Computed values

With DFT (PBEsol), we obtain for AlN in the NaCl (B1) structure containing 8.33% lanthanum on the metal sites (relaxed lattice parameters and positions (zero stress), one Al44La4N48 SQS, no configurational averaging) (remark: the same calculation in r2SCAN+rVV10 missed its lab check) a total energy difference with respect to the wurtzite phase of 380.5 meV per formula unit.
With HSE06 on r²SCAN+rVV10 geometries, we obtain for zb-AlN:In with In on 16.7% of cation sites (relaxed lattice parameters and positions (zero stress), one Al40In8N48 SQS, no configurational averaging) (remark: not checked against measurements) a total energy difference with respect to the wurtzite phase of -9.2 meV per formula unit.
With r²SCAN+rVV10, we obtain for Al0.75Sc0.25N in the flat-layer P6_3/mmc-type hexagonal structure (planarity imposed), 4.17% of cation sites occupied by Y (relaxed lattice parameters and positions (zero stress), one Al34Sc12Y2N48 SQS, no configurational averaging) (remark: not checked against measurements) a total energy difference with respect to the wurtzite phase of 129.9 meV per formula unit.
With DFT-LDA, we obtain for Zn+Si co-substituted rocksalt AlN (cation-site fractions: 12.5% Zn, 12.5% Si) (relaxed lattice parameters and positions (zero stress), one Al36Zn6Si6N48 SQS, no configurational averaging) (remark: the same calculation in r2SCAN+rVV10 missed its lab check) a total energy difference with respect to the wurtzite phase of 323.1 meV per formula unit.
Calculations on zb-Al0.67Sc0.33N:Y with Y on 8.33% of cation sites (relaxed lattice parameters and positions (zero stress), one Al28Sc16Y4N48 SQS, no configurational averaging) with r2SCAN meta-GGA (remark: not checked against measurements) yield a total energy difference with respect to the wurtzite phase of 130.5 meV per formula unit.
With r2SCAN meta-GGA, we obtain for zinc blende Al0.67Sc0.33N with Y on 12.5% of the cation sites (stress-free, one quasi-random Al26Sc16Y6N48 cell) (remark: not checked against measurements) a total energy difference with respect to the wurtzite phase of 146.6 meV per formula unit.
Calculations on (B, Y) co-doped layered hexagonal AlN with 12.5% B and 12.5% Y on the cation sites, layers held flat (relaxed lattice parameters and positions (zero stress), one Al36B6Y6N48 SQS, no configurational averaging) with HSE06 on r²SCAN+rVV10 geometries (remark: not checked against measurements) yield a total energy difference with respect to the wurtzite phase of 276.0 meV per formula unit.
With r2SCAN meta-GGA, we obtain for nonpolar layered hexagonal AlN with its layers held flat and beryllium substituting for 2.08% of the cations and oxygen for 2.08% of the anions (relaxed lattice parameters and positions (zero stress), one Al47BeN47O SQS, no configurational averaging) (remark: not checked against measurements) a total energy difference with respect to the wurtzite phase of 229.8 meV per formula unit.